DFT results

Q: What does r²SCAN give for the barium cobalt arsenide BaCoAs2 in #42?
A: The principal EFG component V_zz at the Ba site is -8.76 ×10²¹ V/m², the Ba-site field-gradient asymmetry parameter is 0.03, the magnitude of e²qQ/h at the Ba site is 50.0 MHz, the frequency of the uppermost Ba NQR line is 25.0 MHz, the principal EFG component V_zz at the Co site is -3.16 ×10²¹ V/m² and the Co-site field-gradient asymmetry parameter is 0.53.

Q: What does r²SCAN shifted to the HSE06 gap give for FrK2Ga9 in I-4m2?
A: The long-wavelength limit of the optical refractive index n_∞ is 5.17, the electronic contribution to the dielectric constant is 26.7, the n(589 nm) is 4.82, the long-wavelength Δn is 0.315, the Δn(589 nm) is 1.885 and the direct absorption onset at α = 1 μm⁻¹ is 0.62 eV.